First-principles data

formula & space group & method & result \\
\hline
Ra2ZnF6 & Fm-3m & r²SCAN & ρ$_{calc}$ 7.27 g/cc; formation energy with respect to competing phases 43 meV atom⁻¹; cohesive energy E$_{c}$ 4.64 eV per atom \\
HgTl$_{2}$S$_{2}$ & P2$_{1}$/c, no. 14 & r²SCAN & ρ$_{calc}$ 7.51 g/cc; formation energy with respect to competing phases 13 meV atom⁻¹; cohesive energy E$_{c}$ 2.46 eV per atom \\
NaN & I-4m2 & r²SCAN & ρ$_{calc}$ 2.17 g/cc; formation energy with respect to competing phases 108 meV atom⁻¹; D(E$_{F}$) 0.34 per eV per atom \\
Ge$_{3}$As$_{4}$ & I$\bar{4}$2m, no. 121 & optB86b-vdW & ρ$_{calc}$ 5.27 g/cc; D(E$_{F}$) 0.056 per eV per atom \\
Be$_{2}$Nb$_{3}$ & P4/mbm, no. 127 & PBE & ρ$_{calc}$ 6.90 g/cc; formation energy with respect to competing phases -8 meV atom⁻¹; cohesive energy E$_{c}$ 5.82 eV per atom; D(E$_{F}$) 0.91 per eV per atom \\
Rh$_{3}$Ru$_{2}$ReLi$_{2}$ & P3m1, no. 156 & r²SCAN & ρ$_{calc}$ 10.79 g/cc; cohesive energy E$_{c}$ 5.03 eV per atom; D(E$_{F}$) 0.868 per eV per atom \\
LaPSeS$_{3}$ & Pnnm, no. 58 & r2SCAN+rVV10 & ρ$_{calc}$ 3.86 g/cc; formation energy with respect to competing phases 32 meV atom⁻¹; cohesive energy E$_{c}$ 4.53 eV per atom \\
SrO$_{2}$C$_{2}$N$_{2}$ & Fdd2, no. 43 & r²SCAN & ρ$_{calc}$ 2.77 g/cc; cohesive energy E$_{c}$ 5.87 eV per atom \\
Zn$_{2}$Si$_{3}$P$_{4}$ & I4$_{1}$/amd, no. 141 & r²SCAN & ρ$_{calc}$ 3.28 g/cc; formation energy with respect to competing phases 60 meV atom⁻¹; cohesive energy E$_{c}$ 3.69 eV per atom \\
Sr$_{2}$SiSe$_{3}$S & P2$_{1}$, no. 4 & r2SCAN+rVV10 & ρ$_{calc}$ 4.22 g/cc; formation energy with respect to competing phases 5 meV atom⁻¹; cohesive energy E$_{c}$ 4.52 eV per atom \\
Bi$_{2}$Au$_{3}$K$_{3}$ & R$\bar{3}$m, no. 166 & r2SCAN+rVV10 & ρ$_{calc}$ 7.78 g/cc; formation energy with respect to competing phases -19 meV atom⁻¹; cohesive energy E$_{c}$ 2.82 eV per atom \\
InIr$_{2}$Sc & P4/mmm, no. 123 & PBEsol & ρ$_{calc}$ 13.83 g/cc; D(E$_{F}$) 0.34 per eV per atom \\